α-cristobalite SiO2(101) with 4.9 single silanols per nm², C atom (in C4H14N3Zr; bonded to 3 H and N; one of 4 alike) of the adsorbed product of the step O-Zr(NMe2)3* + NH3 → O-Zr(NH2)(NMe2)2* + HNMe2 (earlier: Zr(NMe2)4 binds at O-H and loses NMe2 as HNMe2), coverage 0.61 per nm²
functional: PBEsol ΔSCF on r2SCAN+rVV10 geometries
remark: not checked against measurements; the product may have lower forms
ΔE_B C 1s relative to Zr(NMe2)4 in the gas phase, C with 3 H and N neighbours, averaged over 8 atoms: -0.13 eV

the reaction Al(Me-amd)(CH3)2* → Al(Me-amd)(CH3)* + CH3* on Al/Ru-terminated RuAl(110), Me-amd: N,N'-dimethylacetamidinate
functional: harmonic transition-state theory on RPBE//rev-vdW-DF2
log10 of the rate constant of the forward reaction in s⁻¹ at 200 °C: 11.0
log10 of the rate constant of the forward reaction in s⁻¹ at 300 °C: 11.3
log10 of the rate constant of the forward reaction in s⁻¹ at 400 °C: 11.5
log10 of the reverse rate constant in s⁻¹ at 300 °C, per site at unit coverages: 4.6
base-10 logarithm of the reactive sticking coefficient at 300 °C: -10.7

a Si dangling bond (backed by two O and one Si) with P in place of the Si near the interface of SiO2 on Si(001) (model 2), 0.9 Å into the amorphous SiO2 from interface 1
functional: r2SCAN
remark: one site in one model; shallow levels aren't counted
defect charge stable across the Si bandgap: 0.00 e

gas-phase abstraction Sc(N(CH3)2)3 + CH3 → Sc(CH3NCH2)(N(CH3)2)2 + CH4
functional: transition-state theory with Eckart tunneling on ωB97M-V//ωB97X-D3(BJ)
remark: not checked against measurements
log10 of the high-pressure-limit rate constant (cm³ molecule⁻¹ s⁻¹) at 100 °C: -14.5
log10 of the high-pressure-limit rate constant (cm³ molecule⁻¹ s⁻¹) at 200 °C: -14.2
log10 of the high-pressure-limit rate constant (cm³ molecule⁻¹ s⁻¹) at 300 °C: -13.9
log10 of the high-pressure-limit rate constant (cm³ molecule⁻¹ s⁻¹) at 400 °C: -13.8

aqueous conversion of [Hf(C4H3O6)(H2O)5]⁺ (dodecahedral, singlet, ligand bound by 1 alcohol O and 2 carboxyl O, protonated at alcohol O) to [Hf(C4H3O6)(H2O)4]⁺ (capped octahedral, singlet, ligand bound by 1 alcohol O and 2 carboxyl O, protonated at alcohol O), balanced by liquid water; ligand, in any protonation state: L-tartrate
functional: ωB97M-V/SMD//B3LYP-D4 with no outer waters
remark: not checked against measurements
standard free energy change ΔG° at 25 °C: 3.7 kJ mol⁻¹

NiSi2 (nickel disilicide), open ledge with line direction [11-2] on the (111)-oriented surface, fluorite structure, unreconstructed, terrace ending in a whole Si-Ni-Si layer, one layer high, from the vicinal (375) surface with terraces 9.5 Å wide, third lowest-energy edge termination in PBEsol at midway chemical potentials, whose least coordinated atom is Ni with 4 neighbours, with 1 fewer Si atom per period than the crystal and its terraces would have
functional: PBEsol
relaxation-induced lowering of the step energy E_step per repeat unit along the edge: 365 meV
number of extra broken bonds per step period relative to the terraces (2.80 Å cutoff): 4
period along the step edge: 6.60 Å
height difference between adjacent terraces: 3.11 Å

nitrogen-doped polar orthorhombic HfO2 (space group Pca2_1), N on 3.12% of anion sites, compensating V_O on 1.56% of O sites, clamped to the polar phase's (001) plane at 0% biaxial strain, in its own lowest orientation, Hf32O61N2 cell
functional: r2SCAN
remark: not checked against measurements
energy relative to the polar orthorhombic Pca2_1 film: 0.0 meV per formula unit

gas-phase dissociative ionization e⁻ + VCl3(OEt) → VCl2(OEt)⁺ + Cl + 2 e⁻
functional: CCSD(T)//ωB97X-D3(BJ)
remark: not checked against measurements; some of this molecule's thresholds have a large triples correction
thermochemical threshold E_th(0 K): 11.48 eV

alpha-gallium nitride, molybdenum interstitial (Mo_i), charge +2, spin 1, about Cs symmetry
functional: DD-PBE0 on HSE06 geometries
N↑ − N↓ summed over all Ga atoms: 0.12 electrons
N↑ − N↓ summed over all Mo atoms: 1.45 electrons
N↑ − N↓ summed over all N atoms: 0.43 electrons

NF3 adsorbate on Si(111) with a complete Si–Cl termination layer, coverage 0.87 per nm², intact
functional: r2SCAN+rVV10
remark: not checked against measurements
binding energy to the surface (negative if bound): -0.15 eV

ordered Ga0.5Al0.5Sb (space group P-4m2), germanium dopant on a gallium site (Ge_Ga), an ordered alloy
functional: r2SCAN+rVV10
number of unpaired spins in charge state +1: 0.0
number of unpaired spins in charge state 0: 1
μ_Ge in the PAW sphere at defect charge state q = 0: 0.11 Bohr magnetons

wurtzite zinc oxide (space group P63mc), silver dopant on a zinc site adjacent to a nitrogen dopant on an oxygen site (Ag_Zn–N_O), charge 0, spin 1, about C1 symmetry, nucleus: Zn with 3 O at 1.95 to 1.98 Å and 1 N at 1.98 Å, 1.98 Å from the atom with the most spin
functional: DD-PBE0 on HSE06 geometries
remark: the ground state is unsure; the sign means little, as η is near 1
zinc-67 nuclear quadrupole coupling constant (NQCC): 5.35 MHz